Simulation summary

crystal; space group; system; theory; total magnetic moment per atom [μ_B/atom]
(110)-oriented TaRuCoGa surface; F-43m; 8.5 Å slab; AM05; 0.00
ZnVO₃; Cmcm; -; TM; 0.20
Mg₂ZnNiF₈; P-1; -; PBEsol; 0.17
(010)-oriented RuCo₄Ni surface; Amm2; 7.5 Å slab; HSE06; 1.73